{"formula": "Ca₂MnTiO₆", "sg": "I4/m", "xc": "HSE06", "largest magnitude of the magnetisation integrated over one Mn-centred atomic sphere [μB]": 2.56}